Compound	Space group	Theory	Formation energy from the elements [eV/atom]
SrCaZr2O6	Imm2, orthorhombic	LDA	-3.71